Task: estimate the r2SCAN result for TaO<sub>2</sub>I in Cmcm.
Answer: electronic permittivity 5.87, lowest optical vibration at Γ 31 cm⁻¹, highest vibration at Γ, with the longitudinal shift 792 cm⁻¹, largest principal Born charge of Ta 9.80 e and largest principal refractive index 2.52

Q: What does r2SCAN give for Na<sub>2</sub>TeO<sub>4</sub> in Cmmm?
A: The electronic permittivity is 2.65, the lowest optical vibration at Γ is 97 cm⁻¹, the highest vibration at Γ, with the longitudinal shift is 797 cm⁻¹, the lowest polar vibration is 167 cm⁻¹ and the static birefringence is 1.64.

Task: estimate the r2SCAN result for IBr in Cmcm.
Answer: electronic permittivity 5.93

Q: What does HSE06 give for Zr<sub>3</sub>LiO<sub>5</sub>N in P3m1?
A: The electronic permittivity is 4.98, the lowest optical vibration at Γ is 80 cm⁻¹ and the highest vibration at Γ, with the longitudinal shift is 715 cm⁻¹.